According to r²SCAN, W substituting for Si at the (011) twin boundary in MnP-type NiSi (substituting for Si 0.9 Å from the boundary plane, one solute atom per 0.66 nm²) (remark: not checked against measurements) has a segregation energy relative to a substitutional site in bulk NiSi (negative = favorable segregation) of -0.05 eV.